Simulation summary

tetragonal KH4F5 (I4_1/a, no. 88) by r2SCAN meta-GGA → electron eff. mass (ab plane) 0.64 mₑ, electron effective mass along c 0.64 mₑ
NaBBr3 (P21/c) by r2SCAN+rVV10 → electron effective mass m_e* along the b direction 0.65 mₑ, m_e* at 17° from the ab-plane normal 0.84 mₑ, electron effective mass along a direction 17° from [100] 2.8 mₑ
rhombohedral Rb2HgSnBr6 (R-3, no. 148) by r2SCAN+rVV10 → electron eff. mass (ab plane) 0.24 mₑ, electron effective mass along c 0.34 mₑ
rhombohedral Li3Ag(NO3)4 (R32, no. 155) by r2SCAN meta-GGA → electron eff. mass (ab plane) 2.0 mₑ, electron effective mass along c 8.0 mₑ
monoclinic HgC4N2H4Cl2 (C2/m, no. 12) by r2SCAN+rVV10 → conduction-band effective mass 11° off the bc-plane normal 1.2 mₑ, electron effective mass m_e* along the b direction 1.8 mₑ, electron effective mass in a direction tilted 11 degrees from the c axis 3.7 mₑ
monoclinic K2SrNpSe4 (P2/m, no. 10) by r2SCAN+rVV10 → electron effective mass m_e* along the b direction 3.1 mₑ, electron effective mass along a direction 9° from [100] 45 mₑ
orthorhombic Mg2(SeO3)F2 (Pnma, no. 62) by r2SCAN meta-GGA → effective electron mass in the a direction 1.5 mₑ, electron effective mass m_e* along the b direction 2.7 mₑ, electron effective mass along c 10 mₑ
orthorhombic MnSn2Te3 (Pnma, no. 62) by r2SCAN+rVV10 → electron effective mass along c 1.0 mₑ, effective electron mass in the a direction 1.2 mₑ, electron effective mass m_e* along the b direction 1.3 mₑ
B4C (Cm) by r2SCAN meta-GGA → m_e* at 25° from the ab-plane normal 0.45 mₑ, electron effective mass m_e* along the b direction 0.76 mₑ, electron effective mass along a direction 25° from [100] 1.3 mₑ
PbGe3S4 (Pm) by r2SCAN+rVV10 → electron m* at 8° relative to [10−1] 0.48 mₑ, conduction-band effective mass 31° off the bc-plane normal 0.91 mₑ, electron effective mass m_e* along the b direction 2.3 mₑ
stibiotantalite (TaSbO4) by r2SCAN meta-GGA → effective electron mass in the a direction 0.89 mₑ, electron effective mass m_e* along the b direction 1.5 mₑ, electron effective mass along c 3.4 mₑ
tetragonal CsRbS (P4/nmm, no. 129) by r2SCAN+rVV10 → electron eff. mass (ab plane) 0.36 mₑ, electron effective mass along c 0.38 mₑ
monoclinic C9H12N2O4 (P2_1, no. 4) by r2SCAN+rVV10 → electron effective mass m_e* along the b direction 2.3 mₑ, effective electron mass in the a direction 6.3 mₑ
orthorhombic PbErCuS3 (Cmcm, no. 63) by r2SCAN meta-GGA → effective electron mass in the a direction 0.45 mₑ, electron effective mass m_e* along the b direction 0.59 mₑ, electron effective mass along c 1.2 mₑ
hexagonal Ce3CuSnS7 (P6_3, no. 173) by r2SCAN meta-GGA → electron eff. mass (ab plane) 27 mₑ, electron effective mass along c 6.1 mₑ
triclinic C24H26Br2Si2 (P-1, no. 2) by r2SCAN+rVV10 → conduction-band effective mass 22° off the bc-plane normal 18 mₑ, electron m* at 12° relative to [1−1−1] 24 mₑ
tetragonal SrCuTeF (P4/nmm, no. 129) by r2SCAN meta-GGA → electron eff. mass (ab plane) 0.26 mₑ, electron effective mass along c 1.3 mₑ
C14H12BClN2O2 (C2/m) by r2SCAN+rVV10 → electron effective mass m_e* along the b direction 10 mₑ
monoclinic Rb3FeS3 (P2_1/c, no. 14) by r2SCAN+rVV10 → electron effective mass m_e* along the b direction 36 mₑ, electron effective mass in a direction tilted 5 degrees from the c axis 38 mₑ
rhombohedral SrCa2WO6 (R-3, no. 148) by r2SCAN meta-GGA → electron eff. mass (ab plane) 1.7 mₑ, electron effective mass along c 1.4 mₑ
monoclinic strontium aluminum fluoride (SrAlF5) (P2_1/c, no. 14) by r2SCAN meta-GGA → conduction-band effective mass 6° off the bc-plane normal 0.54 mₑ, electron effective mass m_e* along the b direction 0.55 mₑ, electron effective mass in a direction tilted 6 degrees from the c axis 0.56 mₑ
monoclinic NaCuScCl5 (C2/c, no. 15) by r2SCAN meta-GGA → electron effective mass in a direction tilted 4 degrees from the c axis 1.1 mₑ, conduction-band effective mass 4° off the bc-plane normal 2.5 mₑ, electron effective mass m_e* along the b direction 3.5 mₑ
orthorhombic BaCdGeS4 (Fdd2, no. 43) by r2SCAN+rVV10 → electron effective mass m_e* along the b direction 0.71 mₑ, effective electron mass in the a direction 1.8 mₑ, electron effective mass along c 2.8 mₑ
trigonal BaPtPuO6 (P-31c, no. 163) by r2SCAN meta-GGA → electron eff. mass (ab plane) 20 mₑ